Computed values

[HSE06] monoclinic ZrO2 (P21/c), Ge on Zr's site next to Y on Zr's site, charge 0, spin 1/2, about C1 symmetry, nucleus: O with 3 Zr at 2.06 to 2.15 Å, 2.76 Å from the atom with the most spin (remark: a lower, rearranged state exists): ¹⁷O Fermi contact term = -3.31 MHz, anisotropic ¹⁷O hyperfine coupling constant b (A∥ = a + 2b) = -3.00 MHz, quadrupolar coupling constant χ of oxygen-17 = -0.60 MHz, η = 0.51, spin density integrated over the atom's Voronoi cell = 0.016 electrons, local s-channel spin population (PAW-sphere projection) = 0.001 electrons
[HSE06] o-hafnia (Pca2_1, #29), carbon dopant on an oxygen site complexed with a scandium dopant on a hafnium site, charge 0, spin 1/2, on the O site with 3 Hf at a mean 2.10 Å, about C1 symmetry, nucleus: O with 2 Hf at 2.00 to 2.05 Å and 1 Sc at 2.31 Å, 2.86 Å from the atom with the most spin (remark: this charge is never the stable one; the electron may be partly the host's own): ¹⁷O Fermi contact term = -8.53 MHz, anisotropic ¹⁷O hyperfine coupling constant b (A∥ = a + 2b) = -3.82 MHz, quadrupolar coupling constant χ of oxygen-17 = 1.08 MHz, η = 0.50, spin density integrated over the atom's Voronoi cell = 0.028 electrons, local s-channel spin population (PAW-sphere projection) = 0.001 electrons